First-principles data

We ran r²SCAN on an O atom (bonded to 4 Ga; 2.63 Å from the defect) at interstitial H (charge -1; as H on metal; nearest metals Ga at 1.6 Å, Ga at 2.1 Å, Ga at 2.8 Å, Ga at 2.8 Å and Ga at 3.5 Å) in Ga2O3 in the amorphous phase (remark: not checked against measurements; a learned potential made the glass; usually not the lowest form at this charge; without the cell's charged background, about 0.2 eV higher per unit of positive charge; with the core hole its sign may differ) and found that its initial-state O 1s binding-energy shift (relative to its element's mean in the defect-free film) is -0.17 eV and its initial-state O 1s binding-energy shift (relative to the same atom without the defect) is -0.20 eV.
When an O atom (bonded to 1 In and 2 Ga; 3.72 Å from the defect) at interstitial H (charge +1; as a hydroxyl; nearest metals Zn at 2.5 Å, In at 2.6 Å, Ga at 2.7 Å, In at 2.8 Å and Zn at 2.9 Å) in In-Ga-Zn oxide (amorphous, 1:1:4 metal atomic ratio) is calculated with r²SCAN (remark: not checked against measurements; a learned potential made the glass; without the cell's charged background, about 0.2 eV higher per unit of positive charge; with the core hole its sign may differ), the initial-state O 1s binding-energy shift (relative to its element's mean in the defect-free film) is 0.19 eV and the initial-state O 1s binding-energy shift (relative to the same atom without the defect) is -0.07 eV.
When an O atom (bonded to 2 Ga and 2 Zn; 3.01 Å from the defect) at interstitial H (charge +1; as a hydroxyl; nearest metals In at 2.5 Å, Ga at 2.7 Å, In at 2.7 Å, In at 2.9 Å and Ga at 2.9 Å) in In-Ga-Zn oxide (amorphous, 2:1:2 metal atomic ratio) is calculated with r²SCAN (remark: not checked against measurements; a learned potential made the glass; without the cell's charged background, about 0.2 eV higher per unit of positive charge; with the core hole its sign may differ), the initial-state O 1s binding-energy shift (relative to its element's mean in the defect-free film) is 0.46 eV and the initial-state O 1s binding-energy shift (relative to the same atom without the defect) is 0.06 eV.
We ran r²SCAN on an O atom (neighbours Ga at 1.83 Å (which has 4 O), Ga at 2.02 Å (5 O), In at 2.29 Å (5 O), In at 2.49 Å (5 O); 2.78 Å from the defect) at an O vacancy holding two H (charge 0; as two H on metals; the missing O was bonded to 3 In; nearest metals In at 2.1 Å, In at 2.1 Å, In at 2.1 Å, Ga at 3.2 Å and Zn at 3.7 Å) in In-Ga-Zn oxide (amorphous, 1:2:1 metal atomic ratio) (remark: not checked against measurements; a learned potential made the glass; with the core hole its sign may differ) and found that its initial-state O 1s binding-energy shift (relative to its element's mean in the defect-free film) is 0.06 eV and its initial-state O 1s binding-energy shift (relative to the same atom without the defect) is 0.45 eV.
When an O atom (bonded to 1 In, 1 Ga and 1 Zn; to 2 In, 1 Ga and 1 Zn without the defect; 2.47 Å from the defect) at interstitial H (charge -1; as H on metal; nearest metals In at 1.9 Å, In at 2.2 Å, Ga at 2.6 Å, Ga at 2.6 Å and Zn at 2.8 Å) in amorphous InGaZnO4 is calculated with r²SCAN (remark: not checked against measurements; a learned potential made the glass; usually not the lowest form at this charge; without the cell's charged background, about 0.2 eV higher per unit of positive charge; with the core hole its sign may differ), the initial-state O 1s binding-energy shift (relative to its element's mean in the defect-free film) is -0.17 eV and the initial-state O 1s binding-energy shift (relative to the same atom without the defect) is -0.34 eV.
When an O atom (bonded to 3 In; to 4 In without the defect; 2.39 Å from the defect) at an O vacancy (charge +2; the missing O was bonded to 2 In, 1 Ga and 1 Zn; nearest metals In at 2.4 Å, In at 2.5 Å, Zn at 2.6 Å, Ga at 2.8 Å and Zn at 2.9 Å) in In-Ga-Zn oxide (amorphous, 2:1:3 metal atomic ratio) is calculated with r²SCAN (remark: not checked against measurements; a learned potential made the glass; without the cell's charged background, about 0.2 eV higher per unit of positive charge; with the core hole its sign may differ), the initial-state O 1s binding-energy shift (relative to its element's mean in the defect-free film) is -0.18 eV and the initial-state O 1s binding-energy shift (relative to the same atom without the defect) is 0.30 eV.
We ran r²SCAN on an O atom (bonded to 3 In and 1 Zn; 2.97 Å from the defect) at an O vacancy (charge +2; the missing O was bonded to 3 In and 2 Zn; nearest metals Zn at 2.2 Å, In at 2.4 Å, In at 2.4 Å, Zn at 2.4 Å and In at 2.6 Å) in amorphous indium zinc oxide with an atomic In:Zn ratio of 1:2 (remark: not checked against measurements; a learned potential made the glass; without the cell's charged background, about 0.2 eV higher per unit of positive charge; with the core hole its sign may differ) and found that its initial-state O 1s binding-energy shift (relative to its element's mean in the defect-free film) is 0.81 eV and its initial-state O 1s binding-energy shift (relative to the same atom without the defect) is 0.42 eV.
When an O atom (bonded to 2 In and 2 Ga; 3.37 Å from the defect) at an O vacancy (charge 0; the missing O was bonded to 1 In and 2 Ga; nearest metals Ga at 1.6 Å, In at 1.6 Å, Ga at 2.7 Å, Ga at 3.0 Å and In at 3.2 Å) in amorphous indium gallium oxide with an atomic In:Ga ratio of 1:1 is calculated with r²SCAN (remark: not checked against measurements; a learned potential made the glass; with the core hole its sign may differ), the initial-state O 1s binding-energy shift (relative to its element's mean in the defect-free film) is -0.23 eV and the initial-state O 1s binding-energy shift (relative to the same atom without the defect) is -0.37 eV.
We ran r²SCAN on an O atom (bonded to 2 In and 2 Zn; 3.20 Å from the defect) at interstitial H (charge +1; as a hydroxyl; nearest metals Zn at 2.2 Å, Zn at 2.5 Å, In at 2.6 Å, In at 2.8 Å and In at 2.8 Å) in In-Ga-Zn oxide (amorphous, 1:1:2 metal atomic ratio) (remark: not checked against measurements; a learned potential made the glass; without the cell's charged background, about 0.2 eV higher per unit of positive charge; with the core hole its sign may differ) and found that its initial-state O 1s binding-energy shift (relative to its element's mean in the defect-free film) is -0.20 eV and its initial-state O 1s binding-energy shift (relative to the same atom without the defect) is 0.11 eV.
When an O atom (bonded to 3 In; 3.74 Å from the defect) at interstitial H (charge -1; as a hydroxyl; nearest metals In at 2.4 Å, In at 2.5 Å, In at 2.6 Å, In at 2.8 Å and In at 3.1 Å) in In2O3 in the amorphous phase is calculated with r²SCAN (remark: not checked against measurements; a learned potential made the glass; the structure isn't a minimum in HSE06; metals trap two of the electrons, and in HSE06 such forms are almost never as stable as charge +1; includes a lasting rearrangement of the glass; without the cell's charged background, about 0.2 eV higher per unit of positive charge; with the core hole its sign may differ), the initial-state O 1s binding-energy shift (relative to its element's mean in the defect-free film) is -0.22 eV and the initial-state O 1s binding-energy shift (relative to the same atom without the defect) is 0.30 eV.
We ran r²SCAN on an O atom (bonded to 2 In and 1 Zn; 3.28 Å from the defect) at an O vacancy holding two H (charge +2; as one H on metal and a hydroxyl; the missing O was bonded to 1 In, 1 Ga and 2 Zn; nearest metals In at 1.8 Å, Zn at 2.0 Å, Zn at 2.2 Å, Ga at 2.4 Å and Zn at 3.6 Å) in In-Ga-Zn oxide (amorphous, 2:1:1 metal atomic ratio) (remark: not checked against measurements; a learned potential made the glass; without the cell's charged background, about 0.2 eV higher per unit of positive charge; with the core hole its sign may differ) and found that its initial-state O 1s binding-energy shift (relative to its element's mean in the defect-free film) is -0.24 eV and its initial-state O 1s binding-energy shift (relative to the same atom without the defect) is 0.23 eV.
When an O atom (bonded to 1 In, 1 Ga and 2 Zn; 3.25 Å from the defect) at interstitial H (charge +1; as a hydroxyl; nearest metals In at 2.6 Å, Zn at 2.7 Å, In at 2.7 Å, Ga at 2.7 Å and In at 2.8 Å) in In-Ga-Zn oxide (amorphous, 3:1:1 metal atomic ratio) is calculated with r²SCAN (remark: not checked against measurements; a learned potential made the glass; without the cell's charged background, about 0.2 eV higher per unit of positive charge; with the core hole its sign may differ), the initial-state O 1s binding-energy shift (relative to its element's mean in the defect-free film) is 0.03 eV and the initial-state O 1s binding-energy shift (relative to the same atom without the defect) is 0.02 eV.
We ran r²SCAN on an O atom (bonded to 2 Ga; to 3 Ga without the defect; 1.82 Å from the defect) at an O vacancy (charge 0; the missing O was bonded to 3 Ga; nearest metals Ga at 1.5 Å, Ga at 1.8 Å, Ga at 2.1 Å, Ga at 3.2 Å and Ga at 3.5 Å) in amorphous In-Ga oxide (In:Ga = 1:5) (remark: not checked against measurements; a learned potential made the glass; with the core hole its sign may differ) and found that its initial-state O 1s binding-energy shift (relative to its element's mean in the defect-free film) is -0.38 eV and its initial-state O 1s binding-energy shift (relative to the same atom without the defect) is 0.32 eV.
We ran r²SCAN on an O atom (bonded to 1 In and 3 Zn; 3.32 Å from the defect) at interstitial H (charge +1; as a hydroxyl; nearest metals Zn at 2.2 Å, Zn at 2.3 Å, In at 2.4 Å, Zn at 2.8 Å and In at 2.9 Å) in amorphous indium zinc oxide with an atomic In:Zn ratio of 1:1 (remark: not checked against measurements; a learned potential made the glass; without the cell's charged background, about 0.2 eV higher per unit of positive charge; with the core hole its sign may differ) and found that its initial-state O 1s binding-energy shift (relative to its element's mean in the defect-free film) is -0.01 eV and its initial-state O 1s binding-energy shift (relative to the same atom without the defect) is 0.15 eV.
When an O atom (bonded to 2 Ga and 1 Zn; 3.99 Å from the defect) at interstitial H (charge +1; as a hydroxyl; nearest metals Ga at 2.5 Å, Zn at 2.6 Å, Ga at 2.8 Å, Ga at 3.4 Å and Zn at 3.5 Å) in amorphous Ga-Zn oxide (Ga:Zn = 5:1) is calculated with r²SCAN (remark: not checked against measurements; a learned potential made the glass; includes a lasting rearrangement of the glass; without the cell's charged background, about 0.2 eV higher per unit of positive charge; with the core hole its sign may differ), the initial-state O 1s binding-energy shift (relative to its element's mean in the defect-free film) is -0.30 eV and the initial-state O 1s binding-energy shift (relative to the same atom without the defect) is -0.06 eV.
We ran r²SCAN on an O atom (bonded to 2 Ga and 2 Zn; 2.98 Å from the defect) at an O vacancy holding one H (charge -1; as H on metal; the missing O was bonded to 1 In and 3 Ga; nearest metals Ga at 1.8 Å, Ga at 2.2 Å, In at 2.2 Å, Ga at 2.4 Å and Ga at 3.0 Å) in In-Ga-Zn oxide (amorphous, 1:3:2 metal atomic ratio) (remark: not checked against measurements; a learned potential made the glass; metals trap two of the electrons, and in HSE06 such forms are almost never as stable as charge +1; includes a lasting rearrangement of the glass; without the cell's charged background, about 0.2 eV higher per unit of positive charge; with the core hole its sign may differ) and found that its initial-state O 1s binding-energy shift (relative to its element's mean in the defect-free film) is 0.82 eV and its initial-state O 1s binding-energy shift (relative to the same atom without the defect) is 0.05 eV.
We ran r²SCAN on an O atom (bonded to 3 In and 1 Ga; to 4 In and 1 Ga without the defect; 2.87 Å from the defect) at an O vacancy holding two H (charge +2; as one H on metal and a hydroxyl; the missing O was bonded to 4 In; nearest metals In at 2.1 Å, In at 2.2 Å, In at 2.3 Å, In at 2.6 Å and In at 3.6 Å) in amorphous indium gallium oxide with an atomic In:Ga ratio of 2:1 (remark: not checked against measurements; a learned potential made the glass; without the cell's charged background, about 0.2 eV higher per unit of positive charge; with the core hole its sign may differ) and found that its initial-state O 1s binding-energy shift (relative to its element's mean in the defect-free film) is 0.03 eV and its initial-state O 1s binding-energy shift (relative to the same atom without the defect) is 0.06 eV.
When an O atom (bonded to 4 Zn; 3.88 Å from the defect) at interstitial H (charge -1; as H on metal; nearest metals Zn at 1.6 Å, Zn at 1.9 Å, In at 2.9 Å, Zn at 3.0 Å and Zn at 3.0 Å) in amorphous indium zinc oxide with an atomic In:Zn ratio of 1:3 is calculated with r²SCAN (remark: not checked against measurements; a learned potential made the glass; usually not the lowest form at this charge; without the cell's charged background, about 0.2 eV higher per unit of positive charge; with the core hole its sign may differ), the initial-state O 1s binding-energy shift (relative to its element's mean in the defect-free film) is -0.01 eV and the initial-state O 1s binding-energy shift (relative to the same atom without the defect) is 0.11 eV.
We ran r²SCAN on an O atom (bonded to 1 In, 1 Ga and 2 Zn; 3.42 Å from the defect) at an O vacancy (charge +2; the missing O was bonded to 1 In, 1 Ga and 2 Zn; nearest metals Zn at 2.3 Å, In at 2.7 Å, Zn at 2.7 Å, Ga at 2.9 Å and Ga at 3.3 Å) in In-Ga-Zn oxide (amorphous, 3:1:2 metal atomic ratio) (remark: not checked against measurements; a learned potential made the glass; without the cell's charged background, about 0.2 eV higher per unit of positive charge; with the core hole its sign may differ) and found that its initial-state O 1s binding-energy shift (relative to its element's mean in the defect-free film) is 0.48 eV and its initial-state O 1s binding-energy shift (relative to the same atom without the defect) is 0.02 eV.
When an O atom (bonded to 3 In and 1 Zn; 3.30 Å from the defect) at an O vacancy holding two H (charge +2; as one H on metal and a hydroxyl; the missing O was bonded to 4 In; nearest metals In at 2.1 Å, In at 2.2 Å, In at 2.3 Å, In at 2.3 Å and In at 3.4 Å) in In-Ga-Zn oxide (amorphous, 10:1:1 metal atomic ratio) is calculated with r²SCAN (remark: not checked against measurements; a learned potential made the glass; without the cell's charged background, about 0.2 eV higher per unit of positive charge; with the core hole its sign may differ), the initial-state O 1s binding-energy shift (relative to its element's mean in the defect-free film) is 0.14 eV and the initial-state O 1s binding-energy shift (relative to the same atom without the defect) is 0.04 eV.
We ran r²SCAN on an O atom (bonded to 2 In and 1 Zn; 3.08 Å from the defect) at an O vacancy (charge 0; the missing O was bonded to 3 In; nearest metals In at 1.6 Å, In at 2.0 Å, In at 2.3 Å, In at 3.6 Å and In at 3.6 Å) in amorphous indium zinc oxide with an atomic In:Zn ratio of 2:1 (remark: not checked against measurements; a learned potential made the glass; it may ionize in a larger cell; with the core hole its sign may differ) and found that its initial-state O 1s binding-energy shift (relative to its element's mean in the defect-free film) is 0.23 eV and its initial-state O 1s binding-energy shift (relative to the same atom without the defect) is 0.12 eV.
We ran r²SCAN on an O atom (bonded to 4 In and 1 Zn; 3.77 Å from the defect) at interstitial H (charge +1; as a hydroxyl; nearest metals In at 2.7 Å, Ga at 2.7 Å, In at 2.7 Å, In at 2.8 Å and In at 2.9 Å) in In-Ga-Zn oxide (amorphous, 4:1:1 metal atomic ratio) (remark: not checked against measurements; a learned potential made the glass; without the cell's charged background, about 0.2 eV higher per unit of positive charge; with the core hole its sign may differ) and found that its initial-state O 1s binding-energy shift (relative to its element's mean in the defect-free film) is 0.12 eV and its initial-state O 1s binding-energy shift (relative to the same atom without the defect) is 0.10 eV.